DFT results

At the MS-PBEl level, intermetallic NiCu₂Al (100) [I-4m2, no. 119] (3.6 Å thick layer) shows a WF of 4.34 eV. At the optB88-vdW level, the (001) surface of Au5Cu4Ga2 [C2/m] (9.6 Å film) shows a WF of 4.76 eV. According to DFT-HSE06, the (110) surface of MgTaRuIr [F-43m] (6.6 Å film) (remark: doubtful) has a WF of 4.39 eV. At the r2SCAN+SOC level, the (001) facet of potassium tungsten sulfide (K₃WS₄) [I-43m, no. 217] (7.6 Å thick layer) shows a WF of 3.17 eV. At the DFT-HSE06 level, the (100) surface of YMnSiN [P4/nmm] (7.2 Å film) (remark: doubtful) shows a WF of 3.63 eV. According to DFT-PBEsol, a (010) film of HfAuN (about 10 Å thick (on the ordered crystal's own axes), with Ag for the outermost Au) has a WF of 3.68 eV. At the DFT-HSE06 level, the (11-20) surface of Sc3HfC2Sb2 [P3m1] (5.1 Å film) shows a WF of 3.74 eV. According to r2SCAN+SOC, intermetallic Nb₇Rh₆ (10-11) [R-3m, no. 166] (8.9 Å thick layer) has a WF of 4.23 eV. At the DFT-PBEsol level, the (11-20) surface of CoNiCu6 [P3m1] (5.0 Å film) shows a WF of 4.58 eV. According to DFT-r2SCAN, P substituting for S (site 3 of 5) in a sheet of Hf2Zr2S5Te3 (1 in 15) has a WF of 5.59 eV. According to PBEsol+SOC, the (100) facet of samarium ruthenium silicide (SmRu₂Si₂) [I4/mmm, no. 139] (4.2 Å thick layer) has a WF of 4.17 eV. At the rev-vdW-DF2 level, a (11-20)-oriented film of nickel gold tin antimonide (NiAuSnSb) (thickness t ≈ 10 Å (ordered-cell indices), Pb substitution at the outermost Sn sites) shows a WF of 4.46 eV. According to DFT-r2SCAN, intermetallic MgPt₈ (110) [I4/mmm, no. 139] (11.7 Å thick layer) has a WF of 5.54 eV. At the DFT-PBEsol level, the (001) facet of silver tin manganese telluride (AgSnMnTe₃) [P2₁/m, no. 11] (9.3 Å thick layer) shows a WF of 4.75 eV. According to rev-vdW-DF2, a (110)-oriented film of intermetallic Hf₂Au₃ (thickness ≈ 7 Å) has a WF of 4.59 eV. According to DFT-r2SCAN, an atomically thin sheet of BiGeTe₃ [P2₁/m, no. 11] (1 layer thick) has a WF of 5.05 eV.